Calculated properties

O vacancy with added 2 H near the interface of SiO2 on the polar faces of 4H-SiC, depth 0.9 Å in a-SiO2 from interface 1, on Si-face 4H-SiC (0001); r²SCAN (remark: one site in one model; the passivant doesn't stay bonded at the defect; not checked against measurements); binding energy against dissociation into 2 free H atoms (positive = bound), with charge +2 conserved: 6.31 eV; binding energy (positive if bound) relative to 2 free H atoms (Fermi level at the VBM of 4H-SiC): 6.05 eV
V_O–2H complex near the interface of a-Al2O3 on a-In3GaZn2O8, depth in a-Al2O3 = 5.2 Å, relative to interface 1; HISS (remark: one site in one model; a nearby site is lower; a lower state of another sort isn't counted; a lower structure may be missing; not checked against measurements); binding energy against dissociation into 2 free H atoms (positive = bound), with charge +2 conserved: 5.33 eV; binding energy of 2 H relative to free atoms (positive = bound), with the Fermi level at the conduction band minimum of amorphous In3GaZn2O8: 5.33 eV
V_O–2H complex near the interface of a-HfO2 on a-InGa3Zn2O8, depth in a-HfO2 = 0.1 Å, relative to interface 2; HSE06 (remark: one site in one model; not checked against measurements); binding energy against dissociation into 2 free H atoms (positive = bound), with charge 0 conserved: 3.97 eV
V_O–2H complex near the interface of a-Al2O3 on a-InGaZn4O7, depth in a-InGaZn4O7 = 2.2 Å, relative to interface 1; HSE06 (remark: one site in one model; a lower structure may be missing; the passivant doesn't stay bonded at the defect; includes a wider rearrangement of the stack; not checked against measurements); energy released on binding 2 free H atoms, for E_F = E_VBM of amorphous InGaZn4O7: 9.46 eV; total binding energy with respect to 2 isolated H atoms (positive = stable), Fermi level at the middle of the a-InGaZn4O7 band gap: 6.98 eV
an O vacancy with added 2 H near the interface of amorphous HfO2 on amorphous InGaZnO4, 0.0 Å into the amorphous HfO2 from interface 1; HSE06 (remark: one site in one model; includes a wider rearrangement of the stack; a lower structure may be missing; the passivant doesn't stay bonded at the defect; its depth differs with its charge; not checked against measurements); energy released on binding 2 free H atoms, for E_F = E_VBM of amorphous InGaZnO4: 10.94 eV; total binding energy with respect to 2 isolated H atoms (positive = stable), Fermi level at the middle of the a-InGaZnO4 band gap: 8.31 eV; binding energy of 2 H relative to free atoms (positive = bound), with the Fermi level at the conduction band minimum of amorphous InGaZnO4: 5.69 eV
O vacancy with 2 added H atoms near the amorphous Al2O3/bixbyite In2O3(001) interface, depth in a-Al2O3 = 1.2 Å, relative to interface 1; HSE06 (remark: one site in one model; a lower structure may be missing; not checked against measurements); binding energy against dissociation into 2 free H atoms (positive = bound), with charge +2 conserved: 4.47 eV
Ga vacancy with added 2 H near the interface of amorphous Al2O3 on amorphous InGa3Zn2O8, depth in a-InGa3Zn2O8 = 2.2 Å, relative to interface 1; r²SCAN (remark: one site in one model; includes a wider rearrangement of the stack; not checked against measurements); binding energy against dissociation into 2 free H atoms (positive = bound), with charge +1 conserved: 8.88 eV; binding energy against dissociation into 2 free H atoms (positive = bound), with charge 0 conserved: 7.74 eV; binding energy against dissociation into 2 free H atoms (positive = bound), with charge -1 conserved: 8.96 eV; energy released on binding 2 free H atoms, for E_F = E_VBM of amorphous InGa3Zn2O8: 9.23 eV
an O vacancy with added 2 H near the interface of amorphous HfO2 on amorphous InGaZn4O7, 0.9 Å into the amorphous InGaZn4O7 from interface 2; HSE06 (remark: one site in one model; a nearby site is lower; a lower state of another sort isn't counted; a lower structure may be missing; the passivant doesn't stay bonded at the defect; not checked against measurements); energy released on binding 2 free H atoms, for E_F = E_VBM of amorphous InGaZn4O7: 10.52 eV; total binding energy with respect to 2 isolated H atoms (positive = stable), Fermi level at the middle of the a-InGaZn4O7 band gap: 8.05 eV
V_O–2H complex near the interface of a-Al2O3 on a-InGaZnO4, depth in a-InGaZnO4 = 2.4 Å, relative to interface 1; HISS (remark: one site in one model; not checked against measurements); binding energy of 2 H relative to free atoms (positive = bound), with the Fermi level at the conduction band minimum of amorphous InGaZnO4: 5.61 eV
V_O–2H complex near the a-SiO2/a-InGaZnO4 interface in model 2, depth in a-InGaZnO4 = 1.3 Å, relative to interface 2; HSE06 (remark: one site in one model; a lower structure may be missing; not checked against measurements); binding energy against dissociation into 2 free H atoms (positive = bound), with charge +2 conserved: 5.63 eV; binding energy of 2 H relative to free atoms (positive = bound), with the Fermi level at the conduction band minimum of amorphous InGaZnO4: 5.63 eV
V_O–2H complex near the interface of a-HfO2 on a-In2O3, depth in a-In2O3 = 1.3 Å, relative to interface 1; HSE06 (remark: one site in one model; a nearby site is lower; a lower state of another sort isn't counted; a lower structure may be missing; the passivant doesn't stay bonded at the defect; not checked against measurements); energy released on binding 2 free H atoms, for E_F = E_VBM of amorphous In2O3: 9.63 eV; total binding energy with respect to 2 isolated H atoms (positive = stable), Fermi level at the middle of the a-In2O3 band gap: 7.59 eV; binding energy of 2 H relative to free atoms (positive = bound), with the Fermi level at the conduction band minimum of amorphous In2O3: 5.55 eV
O vacancy with 2 added H atoms near the monoclinic HfO2(001)/amorphous SiO2 interface, z = 1.5 Å into m-HfO2, with z = 0 at interface 1; HSE06 (remark: one site in one model; not checked against measurements); binding energy against dissociation into 2 free H atoms (positive = bound), with charge +2 conserved: 6.12 eV; binding energy against dissociation into 2 free H atoms (positive = bound), with charge +1 conserved: 4.83 eV; binding energy against dissociation into 2 free H atoms (positive = bound), with charge 0 conserved: 5.97 eV; binding energy against dissociation into 2 free H atoms (positive = bound), with charge -1 conserved: 6.26 eV; binding energy against dissociation into 2 free H atoms (positive = bound), with charge -2 conserved: 6.66 eV; binding energy (positive if bound) relative to 2 free H atoms (Fermi level at mid-gap of monoclinic HfO2): 6.12 eV
O vacancy with added 2 H near the interface of orthorhombic Hf0.5Zr0.5O2(100) on amorphous SiO2, at a depth of 0.3 Å in orthorhombic Hf0.5Zr0.5O2, measured from interface 1; HSE06 (remark: one site in one model; the passivant doesn't stay bonded at the defect; not checked against measurements); binding energy (positive if bound) relative to 2 free H atoms (Fermi level at the VBM of orthorhombic Hf0.5Zr0.5O2): 10.55 eV; binding energy (positive if bound) relative to 2 free H atoms (Fermi level at mid-gap of orthorhombic Hf0.5Zr0.5O2): 4.98 eV
O vacancy with added 2 H near the interface of amorphous HfO2 on monolayer WSe2, depth in a-HfO2 = 2.0 Å, relative to interface 1; HSE06+D3(BJ) (remark: one site in one model; the defect moves or rebonds away from this site; includes a wider rearrangement of the stack; a lower structure may be missing; the passivant doesn't stay bonded at the defect; a nearby site is lower; a lower state of another sort isn't counted; an unsure charge correction; not checked against measurements); binding energy (positive if bound) relative to 2 free H atoms (Fermi level at the VBM of monolayer WSe2): 6.47 eV
V_O–2H complex near the interface of a-Al2O3 on a-SiO2, depth in a-Al2O3 = 0.6 Å, relative to interface 1; HSE06 (remark: one site in one model; not checked against measurements); binding energy against dissociation into 2 free H atoms (positive = bound), with charge 0 conserved: 4.91 eV; binding energy of 2 H relative to free atoms (positive = bound), with the Fermi level at the conduction band minimum of amorphous Al2O3: 4.91 eV
an O vacancy with added 2 H near the interface of amorphous HfO2 on amorphous In3GaZn2O8, 0.0 Å into the amorphous HfO2 from interface 2; HSE06 (remark: one site in one model; includes a wider rearrangement of the stack; not checked against measurements); binding energy against dissociation into 2 free H atoms (positive = bound), with charge 0 conserved: 4.37 eV